tetragonal tungsten silicide (WSi$_2$) (I4/mmm), W_Si-V_Si pair
functional: r²SCAN
remark: not checked against measurements; uses lower magnetic states in which it wasn't relaxed
migration volume (in the basal plane): 3.4 Å³
Vineyard attempt frequency (in the basal plane): 10 THz
magnitude of the saddle's imaginary frequency (in the basal plane): 3.2 THz